[PBEsol] TiMoCo2Si2 (space group Pmc2_1): lattice constant a = 3.589 Å, length of lattice vector b = 6.866 Å, unit cell dimension c = 6.030 Å, mass density = 7.104 g cm⁻³, mean nearest-neighbour distance = 2.345 Å, smallest interatomic separation = 2.231 Å
[PBE] PtNi2 (space group P-3m1), (10-11)-oriented surface, 10.7 Å film: magnetic moment per atom = 0.56 μ_B/atom
[MEAM (force field)] L11 PtCu (space group R-3m), (10-10) surface, 3.9 Å film: specific surface energy = 1.63 J m⁻²
[PBEsol] InGa2N2Sb (space group Cm), neutral antimony vacancy, 30-atom cell: mean radial displacement of the defect's first coordination shell (positive outward) = -0.085 Å, maximum host-atom displacement = 0.309 Å
[PBE+rVV10L] cubic GeTe (space group Fm-3m), (100) surface, 12.0 Å film (remark: doubtful: it includes the strain energy of another functional's geometry): specific surface energy = 0.29 J m⁻²
[revPBE] La2InGaO6 (space group R-3): average electron effective mass = 0.48 m0
[optB88-vdW] Bi2S2Se (space group P2/m): atomic volume = 27.6 Å3/atom
[PBEsol] CrB-type calcium monosilicide, (001)-oriented surface, 9.7 Å film (remark: doubtful): DOS within ~0.2 eV of E_F = 0.255 states/eV per atom